DFT results

Within optB88-vdW//rev-vdW-DF2, the reaction BH2OC(CH3)(CHC(CH3)(O))* → BHOC(CH3)(CHC(CH3)(O))* + H* on Ru(0001) (remark: the same calculation in rev-vdW-DF2 missed its lab check; a lower, chelated state may have been missed) is found to have an E<sub>TS</sub> − E<sub>IS</sub>, with the adsorbed reactant as initial state of 0.10 eV. the reaction MoH2(EtCp)2* → MoH(EtCp)2* + H* on Mo(110) was studied in optB88-vdW//rev-vdW-DF2 (remark: the same calculation in rev-vdW-DF2 missed its lab check; an adsorbate's ring lies on the surface, and has nearly left its metal; it probably has a faster way to split), where its E<sub>TS</sub> − E<sub>IS</sub>, with the adsorbed reactant as initial state equals 0.16 eV.